r2SCAN gives monoclinic (P21/c) ZrO2 with Ti on 3.12% of the cation sites (stress-free, one quasi-random Zr31TiO64 cell) (remark: not checked against measurements) a tr(ε∞)/3 of 4.91. PW6B95-D3(BJ)//ωB97X-D3(BJ) predicts that the gas-phase oxidative addition Rh(CH2CHCH2)(CO) + CH3CH2I → Rh(CH2CHCH2)(C2H5)I(CO) (remark: the same calculation in ωB97M-V missed its lab check on activation energies; backside and radical paths weren't searched) has a ΔH‡(298 K) relative to separated reactants on the singlet surface of -32.9 kJ mol⁻¹.